compound  symmetry  system  functional  remark  minimum xenon ion kinetic energy to reach the recoil threshold for any stable defect [eV]  minimum incident electron energy to transfer the threshold displacement energy (any surviving defect) [keV]
tungsten disulfide  -  knocked-on sulfur atom, 2H stacking, 3 W nearest neighbours, 0 K, 168-atom cell with r2SCAN+rVV10 lattice parameters, initial velocity roughly 3° from [11-20], at 47° to a bond, line of flight passing 0.2 Å from the S atom 3.2 Å ahead  r²SCAN molecular dynamics  not checked against measurements; from the kinematics of one head-on collision with a free atom  37.6  273
silicon carbide  P6_3mc, #186  knocked-on carbon atom, 4H polytype, PKA on one of the inequivalent sites with 4 Si nearest neighbors, 192-atom supercell at 0 K, recoil along [0.01 0.04 -0.05 1], 69° from the direction to a bonded neighbor, impact parameter 0.1 Å with the Si atom 3.1 Å ahead  r²SCAN molecular dynamics  not checked against measurements; from the kinematics of one head-on collision with a free atom  210  278
GaInAs2  -  knocked-on gallium atom, [-0.75 1 0.93] kick in CuAu-ordered zinc blende, 144-atom cell, T = 0 K, struck atom bonded to 4 As, 65° from the nearest bond, line passing 2.0 Å from the In atom 3.6 Å ahead  r²SCAN molecular dynamics  not checked against measurements; from the kinematics of one head-on collision with a free atom  8.75  209
Si2N2O  -  recoiling O atom, sinoite structure, axes c < b < a, bonded to 2 Si, 200-atom cell at 0 K, kicked along [-0.39 1 -0.21], 48° from pointing at a bonded neighbour, on a line that passes 0.6 Å from the N atom 2.6 Å ahead  r²SCAN molecular dynamics  this method missed its lab check in oxides; from the kinematics of one head-on collision with a free atom  55.8  139